Computed values

DFT (PBEsol) predicts that Ag substituting for Pd in rhombohedral AuPd in R-3m (+0.8% (0001) biaxial strain ({111} of the parent cubic lattice), 1 out of 16 replaced) has an electronic DOS in a window of about ±0.4 eV centered on the Fermi energy of 0.609 states/eV per atom.